Calculated properties

[r²SCAN+rVV10] ZnSrBaTeO6 (R-3): bulk modulus = 124 GPa
[r²SCAN+U+rVV10] MoB2O6 (Pbcm): bulk modulus = 41 GPa
[r2SCAN] TiHf5C6 (P-3m1): bulk modulus = 246 GPa
[r2SCAN] SnIrRuMn (F-43m): bulk modulus = 210 GPa
[r2SCAN] NbRhO4 (Cmmm): bulk modulus = 248 GPa
[r2SCAN] Ti2ScN2 (Immm): bulk modulus = 181 GPa
[r2SCAN] Yb4Os7Ge6 (Im-3m): bulk modulus = 178 GPa
[r²SCAN+rVV10] Cs12Ag5BiCuV5Te20Se4 (F222): bulk modulus = 16 GPa
[r2SCAN] Zn2AuScO4 (P-3m1): bulk modulus = 151 GPa
[r2SCAN] Ga2Ni (Fm-3m): bulk modulus = 123 GPa
[r2SCAN] Mn2Ca2N3 (C2/m): bulk modulus = 108 GPa
[r²SCAN+rVV10] As2O5 (C2/c): bulk modulus = 116 GPa; vs expt.: As2O5 (P212121): bulk modulus = 78.1 GPa
[r²SCAN+rVV10] Zn2InSbN4 (Pmn21): bulk modulus = 153 GPa
[r2SCAN] AgIrLa2 (P21/m): bulk modulus = 60 GPa
[r²SCAN+rVV10] BiGeTe3 (C2/m): bulk modulus = 23 GPa
[r²SCAN+rVV10] Sn2BaTe2 (P-3m1): bulk modulus = 30 GPa